r2SCAN+rVV10 predicts that monoclinic Al1 Br6 Sb1 (No. 12) has an effective mass of electrons of 2.29 m_e. HSE06 hybrid DFT predicts that trigonal H9 Li2 Mg1 Ni3 (No. 164) has a computed VBM–CBM gap of 0.00 eV. r2SCAN meta-GGA gives trigonal Ga1 Hf2 Ni4 Zn1 (No. 164) (-0.8% uniaxial strain along [1-100]) a 589 nm reflectivity of 47.49 %, a n at 589 nm of 2.627, a k at 589 nm of 2.619, a n at 193 nm of 1.443 and a k at 193 nm of 2.258. rVV10 predicts that cubic Pb1 U1 (No. 221) (remark: doubtful: the cell is unstable against strain in DFT) has an elastic constant C11 of 52.25 GPa, an elastic constant C12 of 72.48 GPa and an elastic constant C44 of 37.66 GPa. In experiments on CuWO4 (phase not stated), the band gap is 2.3 eV (approximate, n-type). r2SCAN meta-GGA predicts that monoclinic wolframite-type copper tungstate (remark: not the ground state) has a computed VBM–CBM gap of 0.55 eV. PET-OMat-S (machine-learned potential) predicts that trigonal As1 B2 P1 (No. 156) (-1.2% biaxial strain in the (0001) plane) has a mean atomic volume of 12.6 Å^3/atom. DFT-LDA predicts that rhombohedral Bi1 Cs1 Se2 (No. 160) has a Hill shear modulus of 19.97 GPa, a Hill-averaged Young's modulus of 51.18 GPa, an elastic constant C11 of 59.92 GPa, an elastic constant C12 of 25.50 GPa and an elastic constant C13 of 27.29 GPa. mBEEF predicts that monoclinic As1 P1 Sb2 Si2 Zn2 (No. 5) (+3% biaxial strain in the (001) plane) has a computed minimum direct energy gap of 0.638 eV. M06-SX predicts that triclinic C₂H₂BClF₃N (No. 2) (at 1 GPa) has a computed minimum direct energy gap of 6.791 eV. r2SCAN meta-GGA gives tetragonal As2 Ga5 Sb3 (No. 119) (+1.6% uniaxial strain along [110]) a strain energy per atom of 1.457 meV atom⁻¹ and a stress along the uniaxial loading direction (positive for tension) of 1.189 GPa. r2SCAN+rVV10 predicts that trigonal Pt1 S8 Sn2 V1 (No. 164) (spins alternating (10-10) planes) has a DOS near EF (about ±0.4 eV) of 0.293 states/eV per atom, a largest on-site spin moment of 1.163 μ_B and an energy relative to the solution obtained from ferromagnetic initial spins of 61.87 meV per V atom. LDA (VWN) predicts that NdScSb (I4/mmm) has a DOS near EF (about ±0.2 eV) of 5.059 states/eV per atom, a spin polarization around the Fermi energy of 81.39 % and a largest on-site spin moment of 3.576 μ_B.